Calculated properties

1. YSc2Ga3N6 (C2): DFT (PBEsol) electron band mass 0.46 mₑ
2. tetragonal scandium oxysulfide (Sc2O2S) (I4/mmm): DFT (PBE) electron band mass 4.62 mₑ
3. cubic N4SiSn2 (Fd-3m): MACE-MPA-0 (machine-learned potential) Vickers hardness (empirical model) 18.51 GPa, longitudinal wave velocity of the polycrystalline aggregate 7.389 km/s, polycrystalline shear wave velocity 4.314 km/s, θD from elastic constants 629.6 K
4. hexagonal AsBiMn2 (P-6m2): DFT-LDA net magnetization 1.52 Bohr magnetons per atom